formula; system; theory; remark; bond-averaged ICOHP before surface treatment for the retained back bonds to indium of a raised surface phosphorus atom binding 1 added Cl [eV]; bond-averaged ICOHP after modification between a lifted surface P bound to 1 added Cl and the In neighbours to which it is still back-bonded [eV]
initially clean InP(110) after adsorption of 16.3 Cl atoms per nm²; 1.47 nm² cell; r2SCAN+rVV10; "a rebuilt layer, which a real surface needn't reach; from a provisional projection"; -5.06; -4.71